DFT results

compound, case, theory, remark, "energy of the initial state relative to the neutral dangling bond alone, H2 in the gas and a hole at the valence edge of InP [eV]"
"In dangling-bond defect (two In–P back bonds, one In–O) in the interfacial region of Al2O3 on In-terminated InP(001)", "0.5 Å into the InP from interface 1, the upper cation-terminated (001) face of InP against Al2O3, total charge +1, reaction: In-H + H in a bond of the channel → bare In + H2", DFT-r2SCAN, one path at one site in one model; the bonds that change differ from those named; an end point may not be fully relaxed; the path dips below its start; not checked against measurements, -1.26